Computed values

Task: estimate the r2SCAN result for O on C's site next to O on C's site in 4H-SiC (P63mc) (4H polytype, charge 0, C1 symmetry, atom: the defect's O with the longer distance to its nearest Si, with 3 Si as neighbours).
Answer: on-site force constant (stiffest axis, with all other atoms held) 20.0 eV/Å², on-site force constant (middle axis, with all other atoms held) 14.0 eV/Å² and on-site force constant (softest axis, with all other atoms held) 9.60 eV/Å²

Q: What does CCSD(T)//ωB97X-D3(BJ) give for the gas-phase dissociative electron attachment e⁻ + NiPr2 → NiPr⁻ + iPr (parent molecule: diisopropylaminyl radical) (remark: not checked against measurements)?
A: The thermochemical threshold energy at 0 K is 2.80 eV.